DD-PBE0 on HSE06 geometries predicts that Mn on Ga's site next to Sc on Ga's site in wurtzite GaN (space group P63mc) (charge +1, spin 3/2, about Cs symmetry, nucleus: Mn with 4 N at 1.85 to 1.96 Å, part of the defect and with the most spin) (remark: transition-metal guests' couplings missed their lab check; the orbital term is left out, and may be large) has an isotropic part of the manganese-55 hyperfine interaction of -90.5 MHz and an A_aniso(⁵⁵Mn) (A∥ = A_iso + 2A_aniso) of 28.9 MHz.